| Crystal | Symmetry | Case | Functional | Remark | Result |
|---|---|---|---|---|---|
| Ru (0001), bare | - | reaction [C4H10O3P]H* + MoO2Cl2 → [C4H10O3P]MoOCl2(OH)* at a full inhibitor layer of butylphosphonic acid (bound by BuPO3H2 → PC4H10O3* + ½ H2; 5.7 per nm²), surface cell area 1.57 nm² | r²SCAN+rVV10 | not checked against measurements; a chelated product may be lower; a product has no bond to the surface, and might desorb; the reference layer relaxed to a lower form | reaction energy from the separated reactants to the adsorbed products 0.15 eV |
| aqueous-phase [RhCl₄(H₂O)₂]− | - | octahedral, S = 0 | ωB97M-V/SMD//B3LYP-D4 with no outer waters | - | smallest Wiberg bond order among the Rh–Cl bonds 0.45; maximum Rh–Cl Wiberg bond index 0.58; Wiberg bond index (WBI) of the Rh–water bond 0.24 |
| GaN | - | Ca-P pair (Ca(Ga)–P(N)), q = +1, point group C1 | RPBE at r²SCAN's lattice | - | d(P–N) at the defect 1.836 Å |
| isolated neutral N–Se atom pair | - | head-on approach along the lowest potential curve found, at the stated c.m. energy | scalar-relativistic PBE0 | not checked against measurements | distance of closest approach r_0 at E = 1 eV 1.311 Å; distance of closest approach r_0 at E = 3 eV 1.266 Å; distance of closest approach r_0 at E = 10 eV 1.166 Å; distance of closest approach r_0 at E = 30 eV 1.021 Å; distance of closest approach r_0 at E = 100 eV 0.812 Å; distance of closest approach r_0 at E = 300 eV 0.591 Å |
| V_In + H near the interface of a-Al₂O₃ on bixbyite In₂O₃(001) | - | depth into In₂O₃ (bixbyite) from interface 1: 3.7 Å | HSE06 hybrid DFT | one site in one model | spin-only total magnetic moment of the supercell, charge state 0 0.00 Bohr magnetons; shortest bond length of the H atom, to O, charge state 0 0.971 Å; q_IAO(H), charge state 0 0.41 e |
| gaseous Rh(dmae) | - | name: (2-dimethylaminoethoxo)rhodium | r²SCAN-D4//ωB97X-D3(BJ) | a ground state's spin is unsure | singlet–triplet electronic energy gap (E_T − E_S) 0.00 eV |
| polar o-phase Hf₀.₅Zr₀.₅O₂ (Pca2_1) doped with Ca on 3.12% of cation sites, with 1.56% of the O sites vacant for charge compensation and a further 1.56% vacant uncompensated | - | 0 GPa, Zr₁₆Hf₁₅CaO₆₂ quasirandom supercell, single configuration | r2SCAN meta-GGA | not checked against measurements | a-axis lattice constant 5.250 Å; lattice constant b 5.060 Å; c-axis length 5.096 Å |
| α-cristobalite SiO₂(101) surface with 4.9 single silanol groups per nm² | - | Hf atom (in C4H15HfN2O3Si; bonded to 3 O and N, and to 2 O of the surface) of the adsorbed product of the step Hf-O-H* + SiH(NMe2)3 → Hf-O-SiH(NMe2)2* + HNMe2 (earlier: HfCl4 binds at O-H and loses Cl as HCl, then H2O replaces the grafted group's Cl with OH, releasing HCl (three times)), adsorbed at a surface density of 0.61 × 10¹⁴ per cm² | r²SCAN ΔSCF on r²SCAN+rVV10 geometries | its lab check passed, but had no case like this; its calibration, in a metal, may not carry over; the product may have lower forms; less sure for a transition metal in a compound | binding energy E_b of the hafnium 4f7/2 level with respect to the vacuum level of the surface without adsorbates (calibrated to one measured line) 22.57 eV |
| gas-phase reaction Bi(NMe2)3 + H2O → Bi(NMe2)2(OH) + HNMe2 | - | - | ωB97M-V//PBE0-D3(BJ) | not checked against measurements; the barrier from the reactants' complex may be much higher | one-step activation enthalpy at 298 K relative to the separated reactants 0.8 kJ mol⁻¹; single-step Gibbs energy of the transition state relative to separated reactants at 298 K and 1 bar 45 kJ mol⁻¹; single-step Gibbs energy of the transition state relative to separated reactants at 500 K and 1 bar 75 kJ mol⁻¹; single-step Gibbs energy of the transition state relative to separated reactants at 700 K and 1 bar 104 kJ mol⁻¹ |
| Cl-atom loss on electron ionization of gaseous WCl₂Br₃ (products: WClBr₃⁺ + Cl + 2 e⁻) | - | - | B2GP-PLYP-D3(BJ)//ωB97X-D3(BJ) | not checked against measurements | thermodynamic threshold energy at 0 K 10.51 eV |
| gas-phase reaction AlMeCl2 + H2O → AlMeCl(OH) + HCl | - | - | ωB97M-V | not checked against measurements; the saddle lies below the separated products; the reactants first form a complex; the barrier from the reactants' complex may be much higher | one-step activation enthalpy at 298 K relative to the separated reactants -11.2 kJ mol⁻¹; single-step Gibbs energy of the transition state relative to separated reactants at 298 K and 1 bar 34 kJ mol⁻¹; single-step Gibbs energy of the transition state relative to separated reactants at 500 K and 1 bar 65 kJ mol⁻¹; single-step Gibbs energy of the transition state relative to separated reactants at 700 K and 1 bar 95 kJ mol⁻¹; ΔS_act at 298 K, 1 bar (one step, reactants at infinite separation) -151 J/(mol K) |
| single Pd atom on suspended single-layer 1T-HfS₂ with one V_S in the top face | - | - | HSE06+rVV10 on r²SCAN+rVV10 geometries | not checked against measurements | through-sheet diffusion barrier from above, starting at the landing site 2.69 eV; energy barrier for penetration through the sheet from below, measured from the landing site 1.08 eV |
| 4H-SiC | P6₃mc, No. 186 | F-vacancy pair (F(C)–V(C)), 4H polytype, charge 0, spin 1/2, on the quasi-cubic site of C and the quasi-cubic site of C, about C1 symmetry, nucleus: F with 2 Si at 1.80 to 1.86 Å, part of the defect, 2.57 Å from the atom with the most spin | PBEsol on HSE06 geometries | in a test radical the isotropic part was over 25% off the all-electron value | isotropic ¹⁹F hyperfine coupling constant 1243 MHz; ¹⁹F axial hyperfine parameter (A∥ − a_iso)/2 40.1 MHz |
| Si(100)-(2×1), with one F on each dimer atom | - | one impact of a neutral 15 eV Ar atom, incident along the normal, aimed at a point 0.1 Å from the highest atom, which is F, on a line that passes 0.11 Å from F 1.5 Å above the top and 0.60 Å from Si at the top, slab at 0 K | r²SCAN molecular dynamics | not checked against measurements; one trajectory, not a mean | number of the slab's bonds left broken (between the atoms that remain, after relaxing) 1; number of new bonds in the slab (between the atoms that remain, after relaxing) 1 |
| wurtzite BeO | P6₃mc, No. 186 | P substitutional on O | DD-RSH-CAM | this method missed its lab check on levels | no-phonon line energy for electron trapping by the defect in charge state 0 5.93 eV; lattice relaxation energy for electron capture by the 0 charge state 1.21 eV; mean phonon energy E_ph for capture of an electron by the 0 charge state 113 meV; lower limit of the Huang-Rhys parameter for electron capture at q = 0 10.7; classical nonradiative multiphonon (NMP) barrier for electron capture in charge state 0 4.62 eV; E_em (radiative e⁻ capture, initial charge 0) 4.72 eV |
| bare (110)-oriented tungsten surface | - | surface W atom (bonded to H and 10 W, and to C of the adsorbate; 0.1 Å above the adsorbate-free surface's top heavy atom) beside intact adsorbed SiMe3(NHSiMe3), adsorbed at a surface density of 0.88 × 10¹⁴ per cm² | r²SCAN on r²SCAN+rVV10 geometries | at best metastable, as a reacted form is lower | Bader effective charge of tungsten in the ground state 0.07 e; Bader charge on W in the core-hole state, including the charge of the hole -0.51 e |
| YAG (Al₅Y₃O₁₂) | - | Ru substitutional on Al, at the 16a Wyckoff position with 6 O nearest neighbours, average distance 1.92 Å | HSE06 hybrid DFT | - | highest thermodynamically stable charge state 2 e; lowest stable charge state -1 e |
| aqueous conversion of [Cu(C5H7NO4)(H2O)3] (square pyramidal, doublet, ligand bound by 1 amine N and 1 carboxyl O) to [Cu(C5H7NO4)(H2O)2] (square pyramidal, doublet, ligand bound by 1 amine N and 2 carboxyl O) | - | balanced by liquid water; ligand, in any protonation state: L-glutamate | PBE0-D3(BJ)/SMD//B3LYP-D4 with no outer waters | not checked against measurements | standard Gibbs energy change at 25 °C 3.8 kJ mol⁻¹ |
| gas-phase dissociation Al(acac)3⁺ → Al(acac)2⁺ + acac | - | acac: acetylacetonato | ωB97M-V//ωB97X-D3(BJ) | not checked against measurements | energy change on dissociation at 0 K 1.49 eV |
| NiSi₂ | Fm-3m, No. 225 | Si-on-Ni antisite | DFT (PBEsol) | not checked against measurements | principal value of the isotropic elastic dipole tensor, P (positive = expansive) 9.0 eV |
| MoSi₂ | I4/mmm, No. 139 | Si diffusion via vacancies, self-diffusion, chemical potentials bounded by the elemental phases or spontaneous vacancy formation, competing compounds not considered | RPBE on r²SCAN geometries | the same calculation in r2SCAN missed its lab check; may not be converged with the cell's size; diffusion in real samples may be far faster | Mo-rich activation energy for diffusion via equilibrium vacancies 1.98 eV; Si-rich activation energy for diffusion via equilibrium vacancies 2.67 eV |
| β-Si₃N₄(0001) terminated with 6.0 OH nm⁻² and 6.0 NH nm⁻² | - | ordered monolayer of the silanetriol C10H7F17O3Si (O-H* + R-Si(OH)3 → O-Si(OH)2R* + H2O, R = 1H,1H,2H,2H-perfluorodecyl), 2 molecules/nm², 1 per cell | rev-vdW-DF2 | this kind of calculation missed its lab check; such tilts were far too large; the silanes aren't cross-linked | polar angle of the tail axis measured from the substrate normal 59 deg |
| Br-for-Te substitution in a freestanding monolayer of GaTe | - | - | HSE06 hybrid DFT | a lower bound, as the guest's own compounds aren't counted; not checked against measurements | neutral defect formation energy under Ga-rich conditions, with μ_Br referenced to solid Br -0.11 eV; neutral defect formation energy under Te-rich conditions, with μ_Br referenced to solid Br 0.83 eV |
| CC(O)CC(CF₂)O(ads) → CCCC(CF₂)O(ads) + O(ads) on Al-terminated θ-phase CuAl₂(001) | - | - | RPBE//rev-vdW-DF2 | the surface itself rearranges; only an estimate, as no saddle converged | activation energy from the adsorbed reactant 0.57 eV |